{"compound": "Ba₃Sb₂P", "space_group": "P6̄2m", "system": "Sn_Sb, 12.5% Sn doping", "method": "mBEEF", "net spin moment of the cell [μB]": 1.002, "largest spin moment on one atom [μB]": 0.237}
{"compound": "Cs₂NbSBr₅", "space_group": "I4mm", "system": "Br_S×, 36 atoms/cell", "method": "r2SCAN+D3(BJ)-ATM", "net spin moment of the cell [μB]": 1, "largest spin moment on one atom [μB]": 0.743}
{"compound": "ZrS2", "system": "V substituting for Zr in a sheet, 11.1% V", "method": "HLE16", "net spin moment of the cell [μB]": 1, "largest spin moment on one atom [μB]": 1.788}
{"compound": "Cu2ZnSiS4", "space_group": "Pmn21", "system": "Fe substituting for Cu, 1 in 8", "method": "r2SCAN+rVV10", "net spin moment of the cell [μB]": 3, "largest spin moment on one atom [μB]": 2.643}
{"compound": "Rb₂CuCl₂Br₂", "space_group": "P2₁/c", "system": "Ag_Cu, 1 of 4 replaced", "method": "PBEsol+D3(BJ)", "remark": "doubtful: the k-mesh, or the interpolation on it, may be too coarse", "net spin moment of the cell [μB]": 0.000, "largest spin moment on one atom [μB]": 0.000}
{"compound": "two-layer pseudowollastonite (CaSiO3)", "space_group": "C2/c", "system": "Ag substituting for Ca (site 2 of 2), 1 in 6", "method": "optB88-vdW", "net spin moment of the cell [μB]": 1, "largest spin moment on one atom [μB]": 0.451}
{"compound": "Ga₃AlAs₄", "space_group": "R3m", "system": "Pb_Al (site 2 of 2), 1 of 6 replaced", "method": "r²SCAN", "remark": "doubtful", "net spin moment of the cell [μB]": 0.368, "largest spin moment on one atom [μB]": 0.038}
{"compound": "LiHFeAsO5", "space_group": "P-1", "system": "Pb substituting for Li, 1 in 4", "method": "TASK", "remark": "not the ground state", "net spin moment of the cell [μB]": 19, "largest spin moment on one atom [μB]": 4.251}
{"compound": "vacancy-ordered double perovskite Cs₂ZrCl₆", "system": "V_Cs×, 36 atoms/cell", "method": "optB88-vdW", "remark": "doubtful: the moment doesn't fit the electron count, so bands are partly filled on this k-mesh", "net spin moment of the cell [μB]": 0.529, "largest spin moment on one atom [μB]": 0.024}
{"compound": "3R-GaSe", "system": "vanadium atom occupying a selenium lattice site (site 2 of 2), 1 of 14 replaced", "method": "HSE06+SOC", "net spin moment of the cell [μB]": 4.997, "largest spin moment on one atom [μB]": 3.129, "largest orbital moment on one atom, in size [μB]": 0.011}
{"compound": "ZnS", "space_group": "P3m1", "system": "vanadium atom occupying a zinc lattice site (site 3 of 8), 1 of 24 replaced", "method": "vdW-DF2", "net spin moment of the cell [μB]": 2.991, "largest spin moment on one atom [μB]": 2.373}
{"compound": "NaZnSeH", "space_group": "R-3m", "system": "Cu substituting for Zn, 1 in 8", "method": "PBEsol+SOC", "net spin moment of the cell [μB]": 0.923, "largest spin moment on one atom [μB]": 0.272, "largest orbital moment on one atom, in size [μB]": 0.011}
{"compound": "ZnIn₂MnO₆", "space_group": "R3", "system": "Pb_In (site 1 of 2), 1 of 8 replaced", "method": "LDA", "net spin moment of the cell [μB]": 11, "largest spin moment on one atom [μB]": 2.890}
{"compound": "Sc₃In₂GaN₆", "space_group": "Pm", "system": "Cd_Sc (site 3 of 3), 1 of 12 replaced", "method": "r²SCAN", "remark": "doubtful: the moment doesn't fit the electron count, so bands are partly filled on this k-mesh", "net spin moment of the cell [μB]": 0.877, "largest spin moment on one atom [μB]": 0.143}
{"compound": "CaPd₁₂", "space_group": "P6/mmm", "system": "Ni_Pd (10-fold site), 1 of 36 replaced", "method": "r²SCAN", "remark": "doubtful", "net spin moment of the cell [μB]": 4.501}
{"compound": "Y₈CGe₃Te₄", "space_group": "R3̄m", "system": "Yᵢ×, 32 atoms/cell", "method": "SOGGA", "remark": "doubtful: the moment doesn't fit the electron count, so bands are partly filled on this k-mesh", "net spin moment of the cell [μB]": 0.707, "largest spin moment on one atom [μB]": 0.156}
{"compound": "Sr₃MgV₂O₉", "space_group": "P3̄m1", "system": "Mo_V, 1 of 6 replaced", "method": "MS0", "net spin moment of the cell [μB]": 1, "largest spin moment on one atom [μB]": 0.426}
{"compound": "Mo4SSe2Te5", "space_group": "Cm", "system": "N substituting for Se (site 2 of 2), 1 in 4", "method": "HSE06", "remark": "doubtful", "net spin moment of the cell [μB]": 0.500, "largest spin moment on one atom [μB]": 0.185}
{"compound": "YSiTe₃", "system": "V_Y× in a sheet, 40 atoms/cell", "method": "r²SCAN", "net spin moment of the cell [μB]": 3, "largest spin moment on one atom [μB]": 0.204}
{"compound": "Fe₂PtNiN", "space_group": "P4/mmm", "system": "Pd_Ni, 1 of 6 replaced", "method": "HSEsol", "net spin moment of the cell [μB]": 40.03, "largest spin moment on one atom [μB]": 3.257}
{"compound": "Zn₂HfO₄", "space_group": "Pbam", "system": "Ta_Hf, 1 of 4 replaced", "method": "PBEsol", "remark": "doubtful: the moment doesn't fit the electron count, so bands are partly filled on this k-mesh", "net spin moment of the cell [μB]": 0.558, "largest spin moment on one atom [μB]": 0.400}
{"compound": "Ca₃SnF₂", "space_group": "Cmcm", "system": "Na_Ca (4-fold site), 1 of 12 replaced", "method": "LDA", "net spin moment of the cell [μB]": 0.920, "largest spin moment on one atom [μB]": 0.143}
{"compound": "Mg₃GaAlN₄", "space_group": "Cc", "system": "V_Mg× (site 3 of 3), 36 atoms/cell", "method": "r2SCAN0", "remark": "doubtful", "net spin moment of the cell [μB]": 2}
{"compound": "HfPtS₂Se₂", "space_group": "P3̄m1", "system": "Br_Se, 1 of 8 replaced", "method": "rev-vdW-DF2", "remark": "doubtful", "net spin moment of the cell [μB]": 0.376, "largest spin moment on one atom [μB]": 0.028}